At the r2SCAN+D4 level, the (10-10) surface of CuAuO2 (space group P63/mmc) (5.2 Å film) shows a calculated E<sub>gap</sub> of 0.00 eV. At the AK13 level, I substituting for Se in AgAlSnSe4 (space group I-4) (1 in 20) shows a total magnetization of the cell of 1 μ_B and a maximum site-projected spin moment of 0.275 μ_B. According to r2SCAN+rVV10, an isolated sheet of SnB<sub>2</sub>O<sub>3</sub>F<sub>2</sub> (space group P31m) (2-layer) (remark: doubtful) has an ionization potential (IP) of 10.53 eV. According to HSE06, the (110) facet of NiAuSn<sub>6</sub> (space group C2/m) (film thickness 9.9 Å) has a vacuum work function of 4.29 eV. At the rMS-RPBEl level, a film with its surfaces parallel to the (100) planes of CoSe<sub>2</sub> (~9 Å thick, outermost Se replaced by S) shows a N(E) within ~0.2 eV of E<sub>F</sub> of 0.712 states/eV per atom. At the HSE06+D3(BJ) level, a neutral Mg vacancy (site 2 of 2) in Mg<sub>2</sub>CdSn<sub>3</sub>O<sub>6</sub> (space group Cm) (supercell size: 48 atoms) shows a calculated largest gap near E<sub>F</sub> of 2.249 eV and a calculated energy gap between occupied and unoccupied states of 0.000 eV. According to GAM, the (100) facet of ordered Ga<sub>0.4</sub>Al<sub>0.6</sub>As<sub>0.6</sub>Sb<sub>0.4</sub> (space group I-4m2) (film thickness 4.2 Å) has an electron affinity (EA) of 3.59 eV. At the r2SCAN level, a neutral interstitial H atom in La<sub>2</sub>HfO<sub>5</sub> (space group Cmcm) (supercell size: 48 atoms) shows a largest displacement magnitude among host-lattice atoms of 0.910 Å. According to PBEsol, Ga replacing Si (next to 7 Co and 1 Pt) in Co<sub>3</sub>Pt<sub>2</sub>NiSi<sub>3</sub> (space group P3m1) (sublattice concentration 1/12) has a N(E) within ~0.4 eV of E<sub>F</sub> of 0.851 states/eV per atom. At the vdW-DF-cx level, a neutral La vacancy (14-fold site) in La5Pd2Au (space group I4/mcm) (32-atom cell) shows a N(E) within ~0.4 eV of E<sub>F</sub> of 1.197 states/eV per atom. According to HSE06+D3(BJ), SnGeSSe3 (space group P3m1) has a calculated largest gap near E<sub>F</sub> of 0.582 eV and a calculated energy gap between occupied and unoccupied states of 0.582 eV. According to r2SCAN, ordered NbCoSi<sub>0.25</sub>Ge<sub>0.75</sub> (space group P-43m) has a calculated E<sub>gap</sub> of 1.26 eV. According to HSE12s, the (010) facet of PdTeSe (space group P2<sub>1</sub>/m) (film thickness 7.8 Å) has a calculated E<sub>gap</sub> of 0.00 eV. According to r2SCAN, Zn at a substitutional site (12-fold site) in A15 W (sublattice concentration 1/32) has a unit-cell edge length a of 5.042 Å, an average distance from the impurity site to the 12 nearest atoms of 2.803 Å and a ΔV/V (per-atom volumes) of -0.652 %. According to HSE06, MgHg<sub>2</sub>Te<sub>3</sub> (space group Imm2) has a volume per atom of 34.8 A^3/atom. At the LDA level, an isolated sheet of Mg<sub>2</sub>VBr<sub>6</sub> (space group C2/m) (2-layer) shows an ionization potential (IP) of 4.67 eV.